PBEsol+SOC run on EuCu4P3 (P4/mmm) finished: electronic DOS in a window of about ±0.2 eV centered on the Fermi energy = 0.504 states/eV per atom, largest single-site spin moment (m_max) = 6.413 Bohr magnetons, maximum absolute local orbital moment = 0.325 Bohr magnetons
OFR2 run on Cr3 N1 Ni1 (P-4m2, #115), on the lattice of Cr3PtN finished: electronic DOS in a window of about ±0.4 eV centered on the Fermi energy = 0.924 states/eV per atom, largest single-site spin moment (m_max) = 2.560 Bohr magnetons
rVV10 run on C4H4GaI3N2 (P-1, #2), -1.6% biaxial strain in the (001) plane finished: E_strain = 0.647 meV atom⁻¹, average of the two in-plane principal stresses (tension taken as positive) = -0.334 GPa
DD-RSH-CAM run on Al1 Nb1 O6 Pb2 (Fm-3m, #225), +2.4% uniaxial strain along [110] finished: theoretical minimum direct band gap = 4.470 eV
r²SCAN run on Co2 Sb2 Y1 (I4/mmm, #139) (remark: without LO-TO splitting) finished: highest Γ-point phonon frequency = 264 cm-1
PET-OMat-S (machine-learned potential) run on Au2 Cu3 Y3 (P-62m, #189) finished: Voigt–Reuss–Hill shear modulus = 29.03 GPa, aggregate Young's modulus Y (VRH) = 77.56 GPa, c11 = 112.2 GPa, c12 = 57.74 GPa, c13 = 63.68 GPa, c33 = 116.0 GPa
PBEsol run on Hg1 Mg1 Pd1 Zr1 (F-43m, #216) finished: lowest zone-center optical phonon frequency (negative if imaginary) = 76.04 cm-1
PBEsol run on Eu2 H6 Zn1 (P-3m1, #164) finished: magnetization M = 1.55 μ_B/atom
PBEsol+D3(BJ) run on Ag6BiPS6 (R3) finished: atomic volume = 19.0 Å^3/atom
r²SCAN run on Be3 Cd1 Hg3 S7 (R3m, #160), +0.5% uniaxial strain along [0001] finished: hole effective mass (harmonic mean over directions) = 0.360 mₑ, E_strain = 0.198 meV atom⁻¹, tension-positive uniaxial stress = 0.644 GPa
HSE06 run on Ag1 B1 Cd1 Hg1 Se4 (I-4, #82), +1% uniaxial strain along [100] finished: c = 11.47 Å, calculated density = 6.452 g cm⁻³, average distance from each atom to its closest neighbor = 2.299 Å, minimum distance from Cd to its nearest neighbors = 2.655 Å, largest Cd–ligand distance in the first coordination shell = 2.655 Å, mean strain normal to the load axis = -0.382 %
PBEsol run on Cr5Fe (Cmmm) finished: bulk modulus K = 266 GPa
LDA run on As1 F5 Fr2 O1 (I4mm, #107) (remark: without LO-TO splitting) finished: highest Γ-point phonon frequency = 865 cm-1
EV93 run on Ag1 Br1 Mg2 O6 (R3, #146) finished: electronic DOS in a window of about ±0.2 eV centered on the Fermi energy = 0.923 states/eV per atom
PBEsol run on Ca5Pb4Al (P4/mmm), at 1 GPa finished: atomic volume = 27.4 Å^3/atom
r²SCAN run on S3 Sn1 Sr2 (C2/c, #15) finished: ΔHf = -1.79 eV atom⁻¹